Simulation summary

optB88-vdW on rev-vdW-DF2 geometries predicts that an ordered monolayer of the phosphonic acid C10H6F17O3P (R-PO(OH)2 → RPO3H* + ½ H2, R = 1H,1H,2H,2H-perfluorodecyl) on adsorbate-free Co(0001) surface (coverage 2.72 molecules nm⁻², 1 per surface cell) (remark: not checked against measurements; noisy by about 0.05 eV) has a Φ_bare of 5.23 eV.
BEEF-vdW on rev-vdW-DF2 geometries predicts that an ordered monolayer of the phosphonic acid C11H25O3P (R-PO(OH)2 → RPO3H* + ½ H2, R = undecyl) on adsorbate-free Al(111) surface (coverage 3.63 molecules nm⁻², 1 per surface cell) (remark: not checked against measurements) has a Φ_bare of 4.29 eV.
optB88-vdW on rev-vdW-DF2 geometries gives an ordered monolayer of the alcohol C10H5F17O (R-OH → RO* + ½ H2, R = 1H,1H,2H,2H-perfluorodecyl) on adsorbate-free Mo(110) surface (coverage 3.58 molecules nm⁻², 1 per surface cell) (remark: not checked against measurements; noisy by about 0.05 eV) a Φ_bare of 4.85 eV.
optB88-vdW on rev-vdW-DF2 geometries predicts that an ordered monolayer of the sulfonic acid C6H6O3S (R-SO3H → RSO3* + ½ H2, R = phenyl) on adsorbate-free Ni(111) surface (coverage 3.21 molecules nm⁻², 1 per surface cell) (remark: not checked against measurements; noisy by about 0.05 eV) has a Φ_bare of 5.38 eV.
optB88-vdW on rev-vdW-DF2 geometries gives an ordered monolayer of the carboxylic acid C13H23F3O2 (R-COOH → RCOO* + ½ H2, R = 12,12,12-trifluorododecyl) on adsorbate-free Rh(111) surface (coverage 4.02 molecules nm⁻², 1 per surface cell) (remark: not checked against measurements; noisy by about 0.05 eV) a Φ_bare of 5.46 eV.
optB88-vdW on rev-vdW-DF2 geometries gives an ordered monolayer of the thiol C8H18S (R-SH → RS* + ½ H2, R = octyl) on bare RuAl(110) surface (coverage 3.19 molecules nm⁻², 2 per surface cell) (remark: not checked against measurements; r2SCAN+rVV10's magnetism here may be an artefact; noisy by about 0.05 eV) a Φ_bare of 4.92 eV.
r²SCAN+rVV10 on rev-vdW-DF2 geometries gives an ordered monolayer of the amine C18H39N (R-NH2 → RNH2*, R = octadecyl) on adsorbate-free Ag(111) surface (coverage 5.56 molecules nm⁻², 2 per surface cell) (remark: not checked against measurements) a Φ_bare of 4.53 eV.
optB88-vdW on rev-vdW-DF2 geometries gives an ordered monolayer of the thiol C11H25NS (R-SH → RS* + ½ H2, R = 11-aminoundecyl) on adsorbate-free Cu(100) surface (coverage 3.94 molecules nm⁻², 1 per surface cell) (remark: not checked against measurements; noisy by about 0.05 eV) a Φ_bare of 4.87 eV.
BEEF-vdW on rev-vdW-DF2 geometries gives an ordered monolayer of the phosphonic acid C6H2F5O3P (R-PO(OH)2 → RPO3H* + ½ H2, R = pentafluorophenyl) on adsorbate-free Ir(111) surface (coverage 3.93 molecules nm⁻², 2 per surface cell) (remark: not checked against measurements) a Φ_bare of 5.71 eV.
optB88-vdW on rev-vdW-DF2 geometries predicts that an ordered monolayer of the phosphonic acid C18H39O3P (R-PO(OH)2 → RPO3H* + ½ H2, R = octadecyl) on adsorbate-free Pt(111) surface (coverage 3.75 molecules nm⁻², 1 per surface cell) (remark: not checked against measurements; noisy by about 0.05 eV) has a Φ_bare of 6.00 eV.
rev-vdW-DF2 gives an ordered monolayer of the carboxylic acid C13H10O2 (R-COOH → RCOO* + ½ H2, R = biphenyl-4-yl) on adsorbate-free Ta(110) surface (coverage 3.72 molecules nm⁻², 2 per surface cell) (remark: not checked against measurements) a Φ_bare of 4.99 eV.
rev-vdW-DF2 predicts that an ordered monolayer of the carboxylic acid C7HF5O2 (R-COOH → RCOO* + ½ H2, R = pentafluorophenyl) on bare W(110) (2.83 molecules per nm², 1 per cell) (remark: not checked against measurements) has a Φ_bare of 5.09 eV.
optB88-vdW on rev-vdW-DF2 geometries predicts that an ordered monolayer of the carboxylic acid C11H5F17O2 (R-COOH → RCOO* + ½ H2, R = 1H,1H,2H,2H-perfluorodecyl) on pristine Ta-terminated θ-TaN (0001) surface (coverage 2.69 molecules nm⁻², 1 per surface cell) (remark: not checked against measurements; noisy by about 0.05 eV) has a Φ_bare of 5.27 eV.